Computed values

compound & case & functional & remark & result \\
\hline
amorphous In-Zn oxide (In:Zn = 1:2) & O atom (bonded to 4 Zn at 1.93 to 2.00 Å), defect-free, quenched sample 6 & r²SCAN & such values missed their lab check; a learned potential made the glass & ¹⁷O quadrupole coupling constant (C_Q) 2.44 MHz; EFG tensor asymmetry 0.53 \\
indium zinc oxide (amorphous, 5 In per 1 Zn) & O atom (bonded to 3 In and 1 Zn; to 4 In without the defect; 3.13 Å from the defect) at an O vacancy holding two H (charge 0; as two H on metals; the missing O was bonded to 3 In; nearest metals In at 1.8 Å, In at 2.2 Å, In at 2.3 Å, In at 3.1 Å and In at 3.3 Å) & HSE06 on r2SCAN geometries & such values missed their lab check; a learned potential made the glass; includes a lasting rearrangement of the glass & ¹⁷O quadrupole coupling constant (C_Q) 1.91 MHz \\
indium gallium oxide (amorphous, 1 In per 5 Ga) & O atom (bonded to 3 In and 1 Ga; 3.69 Å from the defect) at interstitial H (charge -1; as H on metal; nearest metals Ga at 1.6 Å, In at 2.0 Å, In at 3.3 Å, Ga at 3.4 Å and Ga at 3.5 Å) & LAK on r2SCAN geometries & such values missed their lab check; a learned potential made the glass; usually not the lowest form at this charge & ¹⁷O quadrupole coupling constant (C_Q) 2.74 MHz \\
amorphous indium gallium zinc oxide with an atomic ratio of In:Ga:Zn = 2:3:1 & O atom (bonded to 3 Ga; 3.49 Å from the defect) at an O vacancy holding one H (charge -1; as H on metal; the missing O was bonded to 1 In, 2 Ga and 1 Zn; nearest metals In at 1.6 Å, Ga at 2.0 Å, Ga at 2.1 Å, Zn at 2.7 Å and Ga at 3.5 Å) & r²SCAN & such values missed their lab check; a learned potential made the glass; it may ionize in a larger cell; metals trap two of the electrons, and in HSE06 such forms are almost never as stable as charge +1 & ¹⁷O quadrupole coupling constant (C_Q) 4.89 MHz; EFG tensor asymmetry 0.38 \\
amorphous InGaZnO4 & O atom (bonded to 1 In, 1 Ga and 1 Zn; 2.95 Å from the defect) at an O vacancy holding one H (charge -1; as H on metal; the missing O was bonded to 1 In, 2 Ga and 1 Zn; nearest metals Zn at 1.9 Å, Ga at 1.9 Å, In at 2.5 Å, Ga at 2.9 Å and Ga at 3.1 Å) & r²SCAN & such values missed their lab check; a learned potential made the glass; it may ionize in a larger cell; metals trap two of the electrons, and in HSE06 such forms are almost never as stable as charge +1; includes a lasting rearrangement of the glass & ¹⁷O quadrupole coupling constant (C_Q) 5.24 MHz; EFG tensor asymmetry 0.33 \\
amorphous In-Ga-Zn oxide (In:Ga:Zn = 1:3:2) & O atom (bonded to 1 In, 2 Ga and 1 Zn; 3.97 Å from the defect) at interstitial H (charge -1; as a hydroxyl; nearest metals Zn at 2.4 Å, Ga at 2.4 Å, In at 2.7 Å, Zn at 2.8 Å and Zn at 2.8 Å) & HSE06 on r2SCAN geometries & such values missed their lab check; a learned potential made the glass; metals trap two of the electrons, and in HSE06 such forms are almost never as stable as charge +1 & ¹⁷O quadrupole coupling constant (C_Q) -2.20 MHz \\
amorphous In-Ga oxide (In:Ga = 2:1) & O atom (bonded to 3 In and 1 Ga; 3.29 Å from the defect) at interstitial H (charge -1; as a hydroxyl; nearest metals In at 2.6 Å, In at 2.6 Å, Ga at 2.8 Å, Ga at 2.9 Å and In at 2.9 Å) & r²SCAN & such values missed their lab check; a learned potential made the glass; it may ionize in a larger cell; metals trap two of the electrons, and in HSE06 such forms are almost never as stable as charge +1; includes a lasting rearrangement of the glass; the sign means little, as η is near 1 & ¹⁷O quadrupole coupling constant (C_Q) 3.06 MHz; EFG tensor asymmetry 0.91 \\
amorphous indium gallium zinc oxide with an atomic ratio of In:Ga:Zn = 2:1:2 & O atom (bonded to 1 In, 1 Ga and 1 Zn; 2.65 Å from the defect) at an O vacancy with one H 2.3 Å away (charge -1; as H on metal; the missing O was bonded to 2 In and 1 Zn; the metals nearest to the vacant site are In at 1.6 Å, In at 1.8 Å, Zn at 2.3 Å, Zn at 2.8 Å and Zn at 3.3 Å) & r²SCAN & such values missed their lab check; a learned potential made the glass; metals trap two of the electrons, and in HSE06 such forms are almost never as stable as charge +1 & ¹⁷O quadrupole coupling constant (C_Q) 4.46 MHz; EFG tensor asymmetry 0.58 \\
amorphous indium gallium zinc oxide with an atomic ratio of In:Ga:Zn = 1:1:4 & O atom (bonded to 1 In and 3 Zn; 2.84 Å from the defect) at an O vacancy holding one H (charge +1; as H on metal; the missing O was bonded to 1 Ga and 2 Zn; nearest metals Ga at 1.8 Å, Zn at 2.1 Å, Zn at 2.8 Å, Zn at 3.2 Å and Zn at 3.3 Å) & r²SCAN & such values missed their lab check; a learned potential made the glass & ¹⁷O quadrupole coupling constant (C_Q) -1.98 MHz; EFG tensor asymmetry 0.41 \\
non-crystalline Ga$_2$O$_3$ & O atom (bonded to 3 Ga; 1.94 Å from the defect) at interstitial H (charge +1; as a hydroxyl; nearest metals Ga at 2.5 Å, Ga at 2.5 Å, Ga at 2.8 Å, Ga at 2.9 Å and Ga at 3.2 Å) & HSE06 on r2SCAN geometries & such values missed their lab check; a learned potential made the glass; includes a lasting rearrangement of the glass & ¹⁷O quadrupole coupling constant (C_Q) 4.71 MHz \\
amorphous indium gallium zinc oxide with an atomic ratio of In:Ga:Zn = 3:2:1 & O atom (bonded to 2 In and 1 Ga at 1.80 to 2.16 Å), defect-free, melt-quenched sample 6 & r²SCAN & such values missed their lab check; a learned potential made the glass & ¹⁷O quadrupole coupling constant (C_Q) 5.13 MHz; EFG tensor asymmetry 0.42 \\
amorphous indium gallium zinc oxide with an atomic ratio of In:Ga:Zn = 3:1:1 & O atom (bonded to 2 In and 1 Zn; to 2 In and 2 Zn without the defect; 3.23 Å from the defect) at an O vacancy holding one H (charge +1; as H on metal; the missing O was bonded to 2 In and 2 Zn; nearest metals Zn at 1.5 Å, In at 2.2 Å, In at 2.3 Å, Zn at 2.3 Å and Zn at 3.4 Å) & LAK on r2SCAN geometries & such values missed their lab check; a learned potential made the glass; the sign means little, as η is near 1 & ¹⁷O quadrupole coupling constant (C_Q) -3.68 MHz \\
indium gallium oxide (amorphous, 1 In per 2 Ga) & O atom (bonded to 3 In and 1 Ga; 3.81 Å from the defect) at an O vacancy holding one H (charge +1; as H on metal; the missing O was bonded to 1 In and 2 Ga; nearest metals Ga at 1.7 Å, In at 2.0 Å, Ga at 2.6 Å, Ga at 3.3 Å and In at 3.4 Å) & HSE06 on r2SCAN geometries & such values missed their lab check; a learned potential made the glass & ¹⁷O quadrupole coupling constant (C_Q) 2.12 MHz \\
amorphous In-Zn oxide (In:Zn = 2:1) & O atom (bonded to 3 In at 2.08 to 2.18 Å), defect-free, quenched sample 8 & HSE06 on r2SCAN geometries & such values missed their lab check; a learned potential made the glass & ¹⁷O quadrupole coupling constant (C_Q) 3.35 MHz \\
amorphous Ga-Zn oxide (Ga:Zn = 5:1) & O atom (bonded to 4 Ga; 2.66 Å from the defect) at interstitial H (charge -1; as H on metal; nearest metals Ga at 1.7 Å, Ga at 1.9 Å, Ga at 2.7 Å, Ga at 3.3 Å and Ga at 3.4 Å) & HSE06 on r2SCAN geometries & such values missed their lab check; a learned potential made the glass; usually not the lowest form at this charge & ¹⁷O quadrupole coupling constant (C_Q) -2.90 MHz \\
amorphous indium gallium zinc oxide with an atomic ratio of In:Ga:Zn = 2:1:3 & O atom (bonded to 2 Ga and 1 Zn; to 2 Ga and 2 Zn without the defect; 2.57 Å from the defect) at an O vacancy (charge 0; the missing O was bonded to 1 In, 1 Ga and 2 Zn; nearest metals Zn at 1.6 Å, Zn at 1.6 Å, In at 2.0 Å, Ga at 2.3 Å and Zn at 3.3 Å) & HSE06 on r2SCAN geometries & such values missed their lab check; a learned potential made the glass & ¹⁷O quadrupole coupling constant (C_Q) 5.35 MHz \\
amorphous Ga-Zn oxide (Ga:Zn = 2:1) & O atom (bonded to 2 Ga and 1 Zn; 3.13 Å from the defect) at interstitial H (charge -1; as a hydroxyl; nearest metals Ga at 2.3 Å, Zn at 2.5 Å, Ga at 2.7 Å, Zn at 2.8 Å and Ga at 2.9 Å) & LAK on r2SCAN geometries & such values missed their lab check; a learned potential made the glass; metals trap two of the electrons & ¹⁷O quadrupole coupling constant (C_Q) 5.54 MHz \\
gallium zinc oxide (amorphous, 1 Ga per 5 Zn) & O atom (bonded to 4 Zn; 3.06 Å from the defect) at interstitial H (charge -1; as a hydroxyl; nearest metals Zn at 2.4 Å, Zn at 2.5 Å, Zn at 2.5 Å, Zn at 2.6 Å and Ga at 2.8 Å) & r²SCAN & such values missed their lab check; a learned potential made the glass; metals trap two of the electrons, and in HSE06 such forms are almost never as stable as charge +1; includes a lasting rearrangement of the glass & ¹⁷O quadrupole coupling constant (C_Q) -0.76 MHz; EFG tensor asymmetry 0.68 \\
amorphous indium gallium zinc oxide with an atomic ratio of In:Ga:Zn = 5:1:3 & O atom (bonded to 4 In; 3.76 Å from the defect) at an O vacancy (charge +2; the missing O was bonded to 1 In and 3 Zn; nearest metals Zn at 2.2 Å, In at 2.2 Å, Zn at 2.3 Å, Zn at 2.3 Å and In at 2.8 Å) & r²SCAN & such values missed their lab check; a learned potential made the glass & ¹⁷O quadrupole coupling constant (C_Q) 2.32 MHz; EFG tensor asymmetry 0.16 \\
amorphous indium gallium zinc oxide with an atomic ratio of In:Ga:Zn = 1:4:1 & O atom (bonded to 3 Ga; 2.96 Å from the defect) at interstitial H (charge +1; as a hydroxyl; nearest metals Ga at 2.4 Å, In at 2.7 Å, Ga at 3.0 Å, Zn at 3.1 Å and Ga at 3.4 Å) & HSE06 on r2SCAN geometries & such values missed their lab check; a learned potential made the glass & ¹⁷O quadrupole coupling constant (C_Q) 4.53 MHz \\
amorphous indium gallium zinc oxide with an atomic ratio of In:Ga:Zn = 2:1:1 & O atom (bonded to 3 In and 1 Zn; 3.29 Å from the defect) at interstitial H (charge +1; as a hydroxyl; nearest metals Zn at 2.5 Å, In at 2.5 Å, Ga at 2.7 Å, In at 2.7 Å and In at 2.9 Å) & HSE06 on r2SCAN geometries & such values missed their lab check; a learned potential made the glass; includes a lasting rearrangement of the glass & ¹⁷O quadrupole coupling constant (C_Q) 1.75 MHz \\
gallium zinc oxide (amorphous, 1 Ga per 2 Zn) & O atom (bonded to 1 Ga and 3 Zn; 2.86 Å from the defect) at an O vacancy holding two H (charge 0; as two H on metals; the missing O was bonded to 1 Ga and 3 Zn; nearest metals Ga at 1.8 Å, Zn at 2.1 Å, Zn at 2.2 Å, Zn at 3.1 Å and Zn at 3.2 Å) & LAK on r2SCAN geometries & such values missed their lab check; a learned potential made the glass; includes a lasting rearrangement of the glass & ¹⁷O quadrupole coupling constant (C_Q) -2.74 MHz \\
amorphous indium gallium zinc oxide with an atomic ratio of In:Ga:Zn = 10:1:1 & O atom (bonded to 3 In; 2.37 Å from the defect) at an O vacancy (charge +2; the missing O was bonded to 4 In; nearest metals In at 2.0 Å, In at 2.2 Å, In at 2.3 Å, In at 2.3 Å and Ga at 3.4 Å) & HSE06 on r2SCAN geometries & such values missed their lab check; a learned potential made the glass & ¹⁷O quadrupole coupling constant (C_Q) 2.88 MHz \\
amorphous indium gallium zinc oxide with an atomic ratio of In:Ga:Zn = 4:1:1 & O atom (bonded to 2 In and 1 Zn at 1.98 to 2.13 Å), defect-free, melt-quenched sample 5 & HSE06 on r2SCAN geometries & such values missed their lab check; a learned potential made the glass & ¹⁷O quadrupole coupling constant (C_Q) 3.22 MHz \\
amorphous indium gallium zinc oxide with an atomic ratio of In:Ga:Zn = 5:1:6 & O atom (bonded to 2 In and 2 Zn; 3.08 Å from the defect) at two interstitial H from a split H2 (charge 0; as one H on metal and a hydroxyl; the metals nearest to either H are Zn at 1.7 Å, Zn at 1.8 Å, In at 2.7 Å, Zn at 2.7 Å and Zn at 2.7 Å) & r²SCAN & such values missed their lab check; a learned potential made the glass & ¹⁷O quadrupole coupling constant (C_Q) 3.94 MHz; EFG tensor asymmetry 0.33 \\
amorphous indium gallium zinc oxide with an atomic ratio of In:Ga:Zn = 3:1:2 & O atom (bonded to 3 In; 3.27 Å from the defect) at an O vacancy with one H 3.3 Å away (charge -1; as H on metal; the missing O was bonded to 3 In and 1 Zn; the metals nearest to the vacant site are In at 1.7 Å, In at 2.1 Å, In at 2.5 Å, In at 2.7 Å and Zn at 3.7 Å) & r²SCAN & such values missed their lab check; a learned potential made the glass; it may ionize in a larger cell; metals trap two of the electrons, and in HSE06 such forms are almost never as stable as charge +1 & ¹⁷O quadrupole coupling constant (C_Q) 4.26 MHz; EFG tensor asymmetry 0.72 \\
indium zinc oxide (amorphous, 1 In per 5 Zn) & O atom (bonded to 1 In and 3 Zn; 3.47 Å from the defect) at interstitial H (charge +1; as a hydroxyl; nearest metals Zn at 2.4 Å, Zn at 2.4 Å, Zn at 2.5 Å, Zn at 2.6 Å and Zn at 2.7 Å) & LAK on r2SCAN geometries & such values missed their lab check; a learned potential made the glass; includes a lasting rearrangement of the glass & ¹⁷O quadrupole coupling constant (C_Q) -2.92 MHz \\
indium zinc oxide (amorphous, 1 In per 1 Zn) & O atom (bonded to 2 In and 1 Zn at 1.97 to 2.08 Å), defect-free, melt-quenched sample 5 & r²SCAN & such values missed their lab check; a learned potential made the glass & ¹⁷O quadrupole coupling constant (C_Q) 2.66 MHz; EFG tensor asymmetry 0.13 \\
amorphous indium gallium zinc oxide with an atomic ratio of In:Ga:Zn = 1:3:6 & O atom (bonded to 1 Ga and 3 Zn; 3.14 Å from the defect) at an O vacancy holding two H (charge 0; as two H on metals; the missing O was bonded to 4 Zn; nearest metals Zn at 1.8 Å, Zn at 2.1 Å, Zn at 2.4 Å, Zn at 2.8 Å and Ga at 3.4 Å) & r²SCAN & such values missed their lab check; a learned potential made the glass & ¹⁷O quadrupole coupling constant (C_Q) -0.98 MHz; EFG tensor asymmetry 0.74 \\
indium gallium oxide (amorphous, 3 In per 1 Ga) & O atom (bonded to 1 In and 2 Ga; 3.34 Å from the defect) at interstitial H (charge -1; as H on metal; nearest metals Ga at 1.6 Å, Ga at 2.9 Å, In at 2.9 Å, In at 3.0 Å and Ga at 3.2 Å) & LAK on r2SCAN geometries & such values missed their lab check; a learned potential made the glass; usually not the lowest form at this charge & ¹⁷O quadrupole coupling constant (C_Q) 4.26 MHz \\
indium gallium oxide (amorphous, 1 In per 1 Ga) & O atom (bonded to 2 In and 2 Ga; 2.65 Å from the defect) at an O vacancy holding one H (charge -1; as H on metal; the missing O was bonded to 1 In and 2 Ga; nearest metals Ga at 2.0 Å, Ga at 2.2 Å, In at 2.3 Å, In at 2.8 Å and In at 3.5 Å) & r²SCAN & such values missed their lab check; a learned potential made the glass; metals trap two of the electrons, and in HSE06 such forms are almost never as stable as charge +1; includes a lasting rearrangement of the glass & ¹⁷O quadrupole coupling constant (C_Q) 3.16 MHz; EFG tensor asymmetry 0.63 \\
amorphous indium gallium zinc oxide with an atomic ratio of In:Ga:Zn = 1:1:2 & O atom (neighbours Zn at 1.96 Å (which has 3 O), Ga at 2.03 Å (3 O), In at 2.13 Å (5 O), Zn at 2.19 Å (4 O); 2.96 Å from the defect) at an O vacancy (charge 0; the missing O was bonded to 2 In, 1 Ga and 1 Zn; nearest metals Ga at 1.6 Å, In at 1.9 Å, Zn at 2.3 Å, In at 2.7 Å and Ga at 3.0 Å) & LAK on r2SCAN geometries & such values missed their lab check; a learned potential made the glass; includes a lasting rearrangement of the glass; the sign means little, as η is near 1 & ¹⁷O quadrupole coupling constant (C_Q) 3.27 MHz; EFG tensor asymmetry 0.90 \\